Crystal, Case, Functional, Remark, Result
(2×1)-reconstructed Si0.5Ge0.5(100) surface with each dimer atom terminated by one hydrogen atom, "etch step (*Ge)(*Si)Si(OH)2 + H2O(g) → (*Ge)Si(OH)3 + *SiH (H2O breaking the Si-Si back bond; once the site has reacted with 1 H2O), at the Si that starts bonded to O at 1.64, O at 1.65, Si at 2.36 and Ge at 2.41 Å, whose 2.36 Å bond breaks, 1.22 nm² cell", transition-state theory on HSE06-D3(BJ)//r²SCAN+rVV10, r2SCAN+rVV10 missed its lab check on barriers; one random arrangement of the alloy, log10(r/s⁻¹) for barrier crossing per vacant site from the gas at 1 Torr and 25 °C -13.2; log10(r/s⁻¹) for barrier crossing per vacant site from the gas at 1 Torr and 250 °C -6.8; log10(r/s⁻¹) for barrier crossing per vacant site from the gas at 1 Torr and 600 °C -3.3; log₁₀[k(25 °C)/s⁻¹] for reaction from the adsorbed complex -9.7; log₁₀[k(250 °C)/s⁻¹] for reaction from the adsorbed complex -0.5; log₁₀[k(600 °C)/s⁻¹] for reaction from the adsorbed complex 4.4
isolated neutral Al–Os atom pair, lowest electronic state identified, scalar-relativistic r²SCAN, -, HOMO eigenvalue at an interatomic distance of 2 Å -4.32 eV; HOMO eigenvalue at an interatomic distance of 2.2 Å -4.50 eV
free-standing puckered SnS ML with Cl at one S site, -, dielectric-dependent range-separated hybrid r²SCAN, the defect holds the carrier little better than the perfect sheet does; an unsure charge correction; such values missed their lab check, (-1/-2) defect level above the top of the valence band 3.03 eV; (-1/-2) defect level below the bottom of the conduction band 0.05 eV; (-1/-2) transition level referenced to vacuum -2.64 eV
hydroxylated (-111) face of monoclinic-phase ZrO2 bearing 4.5 bridging OH groups per square nanometer, "surface Zr atom (bonded to 7 O, and to O of the adsorbate; 1.5 Å below the adsorbate-free surface's top heavy atom) beside reacted tBuCOOH (split into C5H9O2 (on Zr) and H (on O)), adsorption density 0.75 nm⁻²", r²SCAN+rVV10, other products may be lower, distance from Zr to its nearest bonded O neighbour 2.07 Å; distance from Zr to its farthest bonded O neighbor 2.41 Å; d(Zr–O_ads) 2.30 Å
cluster of 4 Zn atoms on a WSe2 monolayer, energetically preferred 3D or upright adsorption geometry, r²SCAN+rVV10, -, "r_min(Zn-Zn) within the cluster 2.59 Å; shortest distance to a surface Se atom 3.40 Å; Q_Bader of the cluster 0.13 e; Hirshfeld net spin population N↑ − N↓ of the cluster 0.0 μ_B; adhesion energy of the cluster to the support, without cluster relaxation energy (positive = attractive) 0.55 eV"
"zinc-blende ZnS(110) with 1 ML of H2S (one per surface Zn), one-third dissociated into SH and H", "band of the S-H stretch of SH bonded to Zn (the lower in wavenumber of 2 such; one mode per cell), in-plane cell area of 1.2 nm²", r²SCAN+rVV10, -, "harmonic vibrational wavenumber ν̃ 2567 1/cm; 0→1 transition wavenumber (Morse oscillator estimate) 2441 1/cm; harmonic freq. (deuterated, H → D) 1843 1/cm"
second intermediate in the aqueous cleavage of the Si-O bond of Si(CH3)(OH)2-OSiH3 (a cluster model of a low-k organosilicate) by HF with H3O⁺, "3 further explicit waters, etchant at 1 mol/L, its parts already together, associative path; at this point: adduct", B3LYP-D4/C-PCM, -, "length of the Si–O bond to the leaving group 1.954 Å; Si–F distance to the incoming group 1.685 Å; ∠(new bond, bond to LG) 171 deg"
gaseous TiEt(OMe)3, -, PBE0-D3(BJ), -, "μ 1.66 D; HOMO eigenvalue -6.68 eV; computed HOMO-LUMO energy gap 6.20 eV; vibrational zero-point energy 495.6 kJ mol⁻¹; standard absolute molar entropy, 298 K 531 J/(mol K); calculated harmonic wavenumber of the strongest IR absorption band 1206 1/cm"
magnesium monoxide, "As substituting for O, q = +1, S = 2/2, without phonon–carrier scattering, n_def = 1×10²⁰ cm⁻³", HSE06 (partly with r²SCAN force constants) + T-matrix and Boltzmann transport, the same calculation in r2SCAN missed its lab check on dopants that give free carriers; the defect's scattering is probably a little low; leaves out scattering by the defect's spin or reorientation, average inverse phonon lifetime due to defects at 2 THz 2.1 ns⁻¹; average inverse phonon lifetime due to defects at 3 THz 16 ns⁻¹; average inverse phonon lifetime due to defects at 4 THz 160 ns⁻¹; average inverse phonon lifetime due to defects at 6 THz 230 ns⁻¹; average inverse phonon lifetime due to defects at 8 THz 210 ns⁻¹; average inverse phonon lifetime due to defects at 12 THz 270 ns⁻¹
surface reaction Ti(NH)I3(ads) → Ti(HI)NI2(ads) on TiN(100) with N/Ti termination, -, rev-vdW-DF2, this method missed its lab check, Ea from the adsorbed reactant 2.52 eV
gas-phase dissociative ionization e⁻ + GaMe(NMe3) → GaMe⁺ + NMe3 + 2 e⁻, -, B2GP-PLYP-D3(BJ)//ωB97X-D3(BJ), not checked against measurements, thermochemical threshold at 0 K 8.28 eV
ferroelectric Pca2_1 Hf0.5Zr0.5O2(001) film sandwiched between Mo(110) electrodes under short-circuit conditions, "8 cation planes thick, ordered alloy, bcc Mo strained to fit the film, abrupt single-domain model, polarization counted from cubic fluorite, with Al in place of all the outermost cations and 1/2 O removed for each outermost cation at its top interface", r²SCAN+rVV10, not checked against measurements, difference in electron barrier height averaged over both contacts (upward minus downward polarisation) -0.83 eV; energy of the up-polarized state relative to the down-polarized state -0.37 J/m^2; top electrode (TE) bias at which neither polarisation direction is energetically favoured (first-order approximation) 0.43 V